Simulation summary

Task: estimate the HSE06 result for Cr replacing Ga (CrGa) in GaAs (charge -1, spin 2, about Cs symmetry, nucleus: As with 3 Ga at 2.41 to 2.44 Å and 1 Cr at 2.48 Å, 2.48 Å from the atom with the most spin).
Answer: arsenic-75 quadrupolar coupling constant C<sub>Q</sub> -86.4 MHz, asymmetry parameter η 0.01, spin density integrated over the atom's Voronoi cell -0.051 electrons, PAW-sphere s spin population of the atom -0.008 electrons, atomic p spin population ρ<sub>p</sub> (PAW sphere) -0.055 electrons and d-projected spin magnetization within the atom's PAW sphere 0.008 electrons